Simulation summary

| Compound | Space group | Case | Functional | Remark | Electron band mass [mₑ] | experiment |
|---|---|---|---|---|---|---|
| ordered Sc0.5Ga0.5N | P-4m2, tetragonal | uniaxial [100] strain of +3% | DFT-LDA | - | 0.33 | - |
| Ba3In2O6 | I4/mmm, tetragonal | - | DFT (PBEsol) | - | 0.30 | - |
| 3C-SiC | F-43m, cubic | uniaxial [001] strain of -0.5% | SCAN | doubtful: the result may have an error that comes from the set-up or the analysis | 0.29 | unstrained SiC (zincblende, F-43m): electron mass 0.31 m_e |
| ordered Sn0.5Si0.5C | P3m1, trigonal | - | DFT (PBE) | - | 0.34 | - |
| Al6PAs5 | Pm | -3% biaxial strain in the (001) plane | DFT-LDA | - | 0.30 | - |
| ScInGa2O6 | Cm | +1% biaxial strain in the (001) plane | DFT-LDA | - | 0.25 | - |
| Hf3GeO8 | Pmm2 | - | DFT (PBE) | - | 0.47 | - |
| TaVO5 | P21/m | +0.5% uniaxial strain along [100] | DFT (PBE) | - | 2.54 | - |